PET-OMAD-S+D3(BJ) (machine-learned potential) run on SnPtS4 in P2/m finished: volume = 18.5 Å³/atom
PBEsol run on MnP-type platinum monogermanide, (010) face, 3.7 Å film finished: work function = 4.97 eV
LDA run on γ-copper(I) iodide in F-43m, (110) face, 19.0 Å film finished: electron affinity = 3.63 eV; vs expt.: CuI (F-43m): electron affinity = 3 eV
PBE0@PBE run on Pb3SeTe2 in I4/mmm, (110) face, 9.5 Å film finished: electron affinity = 3.27 eV
r2SCAN run on ordered Sn1.5Ge1.5N4 in R-3m, indium-for-germanium substitution (4-fold site), 1 in 6 (remark: doubtful) finished: net spin moment of the cell = 0.990 μB
PBEsol run on tungsten diarsenide in C2/m, (100) face, 15.8 Å film finished: mean distance to the nearest neighbour = 2.547 Å, distance between the film's outermost nuclei = 14.22 Å, shortest distance between two atoms = 2.442 Å
PBE run on MgCuAs in P4/nmm, (001) face, 19.0 Å film finished: work function = 3.27 eV
PBE run on VMnB2 in Amm2 (remark: doubtful: it includes the strain energy of another functional's geometry) finished: energy of formation = -0.66 eV/atom